First-principles data

r²SCAN predicts that a (110)-oriented surface of CsBaSrLaMg₈Al₈N₁₆ (space group I4̄, no. 82) (remark: may be polar) has an E_surf of 1.52 J m⁻².

r²SCAN gives a (101̄)-oriented surface of Nb₃₅WN₁₈ (space group Cm, no. 8) an E_surf of 2.87 J m⁻².

r²SCAN gives the (110) surface of MgNiAl2 (space group P4/mmm) (no spin) an E_surf of 1.17 J m⁻².

r2SCAN+rVV10 gives a (101̄1)-oriented surface of NaSnP (space group R3m, no. 160) (remark: may be polar) an E_surf of 0.70 J m⁻².

r²SCAN gives a (111̄)-oriented surface of Ti₃TaSi₄ (space group Pm, no. 6) an E_surf of 1.89 J m⁻².

r²SCAN predicts that the (10-11) surface of AlB2-type TiB2 (space group P6/mmm) has an E_surf of 3.24 J m⁻².

r²SCAN gives a (21̄1̄2)-oriented surface of CsNbTeO₆ (space group P312, no. 149) an E_surf of 0.46 J m⁻².

r²SCAN predicts that a (311̄)-oriented surface of Sr₂Cu₂ZrSe₅ (space group C2/m, no. 12) has an E_surf of 0.38 J m⁻².

r²SCAN gives a (011̄)-oriented surface of Rb₂PdGeO₄ (space group P1̄, no. 2) (remark: perhaps lowered by a distortion) an E_surf of 0.61 J m⁻².

r²SCAN predicts that a (0001)-oriented surface of Ti₂AuC MAX phase has an E_surf of 1.68 J m⁻².

r²SCAN gives a (111)-oriented surface of La₂Au₂Ti₃O₁₀ (space group Cmce, no. 64) (remark: may be polar) an E_surf of 1.04 J m⁻².

r²SCAN gives a (213̄0)-oriented surface of Ti₂TaO₃ (space group P6̄2m, no. 189) an E_surf of 1.39 J m⁻².

r²SCAN gives the (102) surface of CuV2O6 (space group P21/c) an E_surf of 0.52 J m⁻².

r²SCAN gives a (110)-oriented surface of Ba₃NTe (space group Pm3̄m, no. 221) (remark: perhaps lowered by a distortion) an E_surf of 0.19 J m⁻².

r2SCAN+rVV10 gives a (001)-oriented surface of Ca₃In₄O₉ (space group C2/m, no. 12) an E_surf of 1.41 J m⁻².

r²SCAN predicts that the (001) surface of Zr2Co2Ga3Al7 (space group Pmm2) (no spin) has an E_surf of 1.44 J m⁻².